Simulation summary

r2SCAN run on tetragonal V3Mn5NiGa3 [I-4m2, No. 119] finished: net spin moment = 0.83 μ_B/atom
r2SCAN run on Ba3SrTi2Tc2O12 [Pn-3m] finished: volume = 12.8 Å^3/atom